HSE06 ΔSCF on r²SCAN+rVV10 geometries predicts that an F atom (in C4HF6; bonded to C; F-C 1.30 Å; one of 2 alike) of reacted hexafluorobutadiene (turned into C4HF6 (with H from the slab, on Hf and O)) on hydroxyl-covered monoclinic HfO2(001) with a bridging OH density of 7.6 × 10¹⁴ cm⁻² (0.95 nm⁻² coverage) (remark: its lab check passed, but had no case like this; other products may be lower) has a binding energy Eb of the fluorine 1s level with respect to the vacuum level of the surface without adsorbates (calibrated to one measured line) of 694.21 eV.
PBEsol ΔSCF on r²SCAN+rVV10 geometries gives an F atom (bonded to 2 Al of the surface; one of 2 alike) of the adsorbed product of the step WF5* → WF4* + F* (earlier: WF6 dissociates at its bond to F) on adsorbate-free Al (111) facet (0.91 nm⁻² coverage) (remark: its lab check passed, but had no case like this; not fully relaxed in its magnetic state; may be in another magnetic state; the product may have lower forms) a F 1s core-level binding energy relative to EF (calibrated against one experimental peak) of 685.94 eV.
r²SCAN ΔSCF on r²SCAN+rVV10 geometries predicts that an F atom (bonded to 3 La of the surface; F-surface La 2.46 to 2.59 Å) of reacted XeF2 (split into Xe (on La) and 2 × F (on La)) on clean hexagonal La2O3(0001) (0.83 nm⁻² coverage) (remark: its lab check passed, but had no case like this; other products may be lower; a little less sure, as it converged slowly) has a binding energy Eb of the fluorine 1s level with respect to the vacuum level of the surface without adsorbates (calibrated to one measured line) of 689.06 eV.
r²SCAN ΔSCF on r²SCAN+rVV10 geometries gives an F atom (in F2Si; bonded to Si; one of 2 alike) of reacted SiF2 (turned into ClF2Si (with Cl from the slab, on Si)) on (2×1)-reconstructed Si(100) surface with each dimer atom capped by one Cl (0.85 nm⁻² coverage) (remark: its lab check passed, but had no case like this; other products may be lower) a binding energy Eb of the fluorine 1s level with respect to the vacuum level of the surface without adsorbates (calibrated to one measured line) of 691.73 eV.